Computed values

LAK on r2SCAN geometries run on amorphous In-Ga-O with In:Ga = 3:1, In atom (bonded to 6 O; 2.54 Å from the defect) at interstitial H (charge +1; as a hydroxyl; nearest metals In at 2.5 Å, In at 2.7 Å, In at 2.9 Å, In at 3.0 Å and In at 3.1 Å) (remark: such values missed their lab check, which had only other elements; a learned potential made the glass) finished: quadrupole coupling C_Q of ¹¹⁵In = -137 MHz
LAK on r2SCAN geometries run on a-InGaZnO4 model prepared by cooling at 270 K/ps, In atom (bonded to 5 O; 3.35 Å from the defect) (the lower in coupling of 2 such) at an O vacancy with one H 4.6 Å away (charge +1; as H on metal; the missing O was bonded to 1 In and 3 Zn; the metals nearest to the vacant site are Zn at 1.9 Å, Zn at 2.3 Å, In at 2.6 Å, Zn at 2.9 Å and Ga at 3.2 Å) (remark: such values missed their lab check, which had only other elements; a learned potential made the glass; includes a lasting rearrangement of the glass) finished: quadrupole coupling C_Q of ¹¹⁵In = -154 MHz
r2SCAN run on a-InGaZnO (In:Ga:Zn = 3:2:1), In atom (bonded to 5 O; to 6 O without the defect; 2.60 Å from the defect) at interstitial H (charge -1; as a hydroxyl; nearest metals Ga at 2.4 Å, Ga at 2.5 Å, In at 2.6 Å, In at 2.9 Å and Ga at 3.3 Å) (remark: such values missed their lab check, which had only other elements; a learned potential made the glass; metals trap two of the electrons, and in HSE06 such forms are almost never as stable as charge +1) finished: quadrupole coupling C_Q of ¹¹⁵In = -262 MHz, field-gradient asymmetry η = 0.81
r2SCAN with semicore states run on amorphous In2O3, In atom (bonded to 6 O at 2.09 to 2.36 Å) (the lower in coupling of 2 such), defect-free, quenched sample 5 (remark: such values missed their lab check, which had only other elements; a learned potential made the glass) finished: quadrupole coupling C_Q of ¹¹⁵In = -162 MHz
r2SCAN with semicore states run on amorphous In-Zn-O with In:Zn = 1:1, In atom (bonded to 5 O at 2.08 to 2.28 Å), defect-free, melt-quenched sample 5 (remark: such values missed their lab check, which had only other elements; a learned potential made the glass) finished: quadrupole coupling C_Q of ¹¹⁵In = 277 MHz
LAK on r2SCAN geometries run on a-InGaZnO (In:Ga:Zn = 2:1:3), In atom (bonded to 6 O; 2.45 Å from the defect) at interstitial H (charge +1; as a hydroxyl; nearest metals Zn at 2.4 Å, Ga at 2.4 Å, In at 2.4 Å, Zn at 2.6 Å and In at 2.7 Å) (remark: such values missed their lab check, which had only other elements; a learned potential made the glass; includes a lasting rearrangement of the glass) finished: quadrupole coupling C_Q of ¹¹⁵In = -182 MHz
r2SCAN with semicore states run on a-InGaZnO (In:Ga:Zn = 5:1:6), In atom (bonded to 5 O at 2.08 to 2.33 Å), defect-free, melt-quenched sample 5 (remark: such values missed their lab check, which had only other elements; a learned potential made the glass) finished: quadrupole coupling C_Q of ¹¹⁵In = 338 MHz
LAK on r2SCAN geometries run on amorphous In-Ga oxide (In:Ga = 1:5), In atom (bonded to 5 O at 2.08 to 2.26 Å), defect-free, quenched sample 3 (remark: such values missed their lab check, which had only other elements; a learned potential made the glass) finished: quadrupole coupling C_Q of ¹¹⁵In = -236 MHz
LAK on r2SCAN geometries run on a-InGaZnO (In:Ga:Zn = 3:1:1), In atom (bonded to 5 O; to 6 O without the defect; 2.25 Å from the defect) at an O vacancy (charge +2; the missing O was bonded to 2 In and 1 Ga; nearest metals Ga at 2.1 Å, In at 2.2 Å, In at 2.3 Å, In at 3.2 Å and Zn at 3.3 Å) (remark: such values missed their lab check, which had only other elements; a learned potential made the glass; includes a lasting rearrangement of the glass) finished: quadrupole coupling C_Q of ¹¹⁵In = -184 MHz
HSE06 on r2SCAN geometries run on amorphous In-Zn-O with In:Zn = 2:1, In atom (bonded to 5 O; 3.92 Å from the defect) at an O vacancy holding two H (charge +2; as one H on metal and a hydroxyl; the missing O was bonded to 4 In; nearest metals In at 1.9 Å, In at 2.4 Å, In at 2.5 Å, In at 2.9 Å and Zn at 3.5 Å) (remark: such values missed their lab check, which had only other elements; a learned potential made the glass) finished: quadrupole coupling C_Q of ¹¹⁵In = 369 MHz
LAK on r2SCAN geometries run on a-InGaZnO (In:Ga:Zn = 2:1:2), In atom (bonded to 5 O; to 6 O without the defect; 2.69 Å from the defect) at an O vacancy (charge +2; the missing O was bonded to 2 In, 1 Ga and 1 Zn; nearest metals Zn at 2.0 Å, Ga at 2.5 Å, In at 2.6 Å, In at 2.7 Å and Ga at 2.8 Å) (remark: such values missed their lab check, which had only other elements; a learned potential made the glass) finished: quadrupole coupling C_Q of ¹¹⁵In = -203 MHz
r2SCAN with semicore states run on a-InGaZnO (In:Ga:Zn = 2:3:1), In atom (bonded to 5 O at 2.03 to 2.38 Å), defect-free, melt-quenched sample 4 (remark: such values missed their lab check, which had only other elements; a learned potential made the glass) finished: quadrupole coupling C_Q of ¹¹⁵In = -320 MHz
r2SCAN with semicore states run on amorphous In-Ga-O with In:Ga = 1:1, In atom (bonded to 5 O at 2.07 to 2.21 Å), defect-free, melt-quenched sample 5 (remark: such values missed their lab check, which had only other elements; a learned potential made the glass) finished: quadrupole coupling C_Q of ¹¹⁵In = 321 MHz
r2SCAN run on amorphous In-Ga-Zn oxide (In:Ga:Zn = 5:1:3), In atom (with a share of the trapped electrons; neighbours O at 2.13, 2.17, 2.31 and 2.51 Å; nearest metal In at 2.84 Å; 1.59 Å from the defect) at an O vacancy holding one H (charge -1; as H on metal; the missing O was bonded to 2 In and 2 Zn; nearest metals In at 1.6 Å, In at 2.0 Å, Zn at 2.1 Å, Zn at 3.2 Å and Zn at 3.5 Å) (remark: such values missed their lab check, which had only other elements; a learned potential made the glass; metals trap two of the electrons, and in HSE06 such forms are almost never as stable as charge +1) finished: quadrupole coupling C_Q of ¹¹⁵In = 279 MHz, field-gradient asymmetry η = 0.74
r2SCAN with semicore states run on a-InGaZnO (In:Ga:Zn = 10:1:1), In atom (bonded to 5 O at 2.06 to 2.19 Å), defect-free, melt-quenched sample 6 (remark: such values missed their lab check, which had only other elements; a learned potential made the glass; the sign means little, as η is near 1) finished: quadrupole coupling C_Q of ¹¹⁵In = 141 MHz
LAK on r2SCAN geometries run on a-InGaZnO (In:Ga:Zn = 1:3:2), In atom (bonded to 5 O; 2.54 Å from the defect) at interstitial H (charge +1; as a hydroxyl; nearest metals Ga at 2.4 Å, In at 2.5 Å, In at 2.5 Å, Zn at 2.7 Å and Ga at 2.9 Å) (remark: such values missed their lab check, which had only other elements; a learned potential made the glass) finished: quadrupole coupling C_Q of ¹¹⁵In = -245 MHz